Simulation summary

gas-phase reaction MoCl5 + HOSiH2OSiH2OH → Mo(OSiH2OSiH2OH)Cl4 + HCl, path: proton relay through the neighboring OH; second reactant: a molecular model of a pair of neighbouring silanols; surface modeled: silica by ωB97X-D3(BJ) => activation entropy at 298 K and 1 bar relative to the separated reactants on the doublet surface -227.0 J/(mol K), ΔZPVE from the separated reactants to the doublet TS 3.6 kJ mol⁻¹
the gas-phase protolysis TaF5 + H2O2 → Ta(OOH)F4 + HF by ωB97X-D3(BJ) => Δ‡S at 298 K and 1 bar (singlet PES, referenced to separated reactants) -155.7 J/(mol K), change in zero-point energy on going from the free reactants to the singlet transition state -2.4 kJ mol⁻¹
gas-phase insertion WH2Cp2 + SiCl2 → WH(SiHCl2)Cp2 by ωB97X-D3(BJ) => Δ‡S at 298 K and 1 bar (singlet PES, referenced to separated reactants) -172.0 J/(mol K), change in zero-point energy on going from the free reactants to the singlet transition state 4.1 kJ mol⁻¹
gas-phase abstraction Ir(MeCp)(chd) + CH3 → Ir(cyclo[CH2CHCHCHCHCH])(MeCp) + CH4, chd: 1,3-cyclohexadiene by ωB97X-D3(BJ) => activation entropy at 298 K and 1 bar relative to the separated reactants on the doublet surface -141.2 J/(mol K), ΔZPVE from the separated reactants to the doublet TS -3.5 kJ mol⁻¹
gas-phase silylation Ru(EtCp)(dmpd) + SiH4 → Ru(SiH3)(dmpd) + EtCpH, EtCpH: 1-ethylcyclopentadiene, dmpd: 2,4-dimethylpentadienyl by ωB97X-D3(BJ) => Δ‡S at 298 K and 1 bar (singlet PES, referenced to separated reactants) -150.6 J/(mol K), change in zero-point energy on going from the free reactants to the singlet transition state 1.6 kJ mol⁻¹
gas-phase protolysis MoH2Cp2 + HCOOH → MoH2(HCOO)Cp + CpH by ωB97X-D3(BJ) => Δ‡S at 298 K and 1 bar (singlet PES, referenced to separated reactants) -166.9 J/(mol K), change in zero-point energy on going from the free reactants to the singlet transition state 1.6 kJ mol⁻¹
protonolysis reaction BCl3(g) + N2H4(g) → BCl2NHNH2(g) + HCl(g) by ωB97X-D3(BJ) => Δ‡S at 298 K and 1 bar (singlet PES, referenced to separated reactants) -152.2 J/(mol K), change in zero-point energy on going from the free reactants to the singlet transition state -3.1 kJ mol⁻¹
the gas-phase reaction HfI4 + Si(CH3)(OSiH3)3 → Hf(CH3)I3 + SiI(OSiH3)3, second reactant: a molecular model of a methyl; surface modeled: a low-k organosilicate by ωB97X-D3(BJ) (remark: another of the model's groups binds in the highest saddle, which may lie too low) => Δ‡S at 298 K and 1 bar (singlet PES, referenced to separated reactants) -217.8 J/(mol K), change in zero-point energy on going from the free reactants to the singlet transition state 3.0 kJ mol⁻¹